First-principles data

compound, case, functional, remark, "shortest Ca–O bond length, q = +2 [angstrom]", displacement of Ca from the lattice site in charge state +2 [angstrom]
hexagonal La2O3, Ca_La, hybrid DFT (HSE06), this charge state isn't settled, 2.33, 0.44